Computed values

Calculations on rhombohedral CaOs3PdSb12 in No. 148 with DFT (r2SCAN) yield a magnetic moment per atom of 0.00 Bohr magnetons per atom. With DFT (r2SCAN), we obtain for triclinic Tl2ZrTa2WO11 in No. 2 a magnetic moment per atom of 0.00 Bohr magnetons per atom. With hybrid DFT (HSE06), we obtain for cubic PtSeS in No. 216 a magnetic moment per atom of 0.00 Bohr magnetons per atom. Calculations on LiAl3SiSb2 in P3m1 with DFT (r2SCAN) yield a magnetic moment per atom of 0.00 Bohr magnetons per atom. With r2SCAN+U, we obtain for Li2CuPO4 in Pmn21 a magnetic moment per atom of 0.00 Bohr magnetons per atom. With DFT (r2SCAN), we obtain for rhombohedral CaSn2As2 in No. 166 a magnetic moment per atom of 0.00 Bohr magnetons per atom. Calculations on tetradymite Bi2Te2S with r2SCAN+D4 yield a magnetic moment per atom of 0.00 Bohr magnetons per atom. With r2SCAN+U, we obtain for orthorhombic LuCuO3 in No. 40 a magnetic moment per atom of 0.00 Bohr magnetons per atom. With DFT (r2SCAN), we obtain for orthorhombic SrDy2O4 in No. 62 (remark: 4f moments left out) a magnetic moment per atom of 0.00 Bohr magnetons per atom. Calculations on tetragonal SrLa2Se4 in No. 122 with hybrid DFT (HSE06) yield a magnetic moment per atom of 0.00 Bohr magnetons per atom. With r2SCAN+rVV10, we obtain for triclinic ordered Ga0.5Al1.5Te3 in No. 1 a magnetic moment per atom of 0.00 Bohr magnetons per atom. With r2SCAN+rVV10, we obtain for monoclinic La2Be3B6O15 in No. 9 a magnetic moment per atom of 0.00 Bohr magnetons per atom.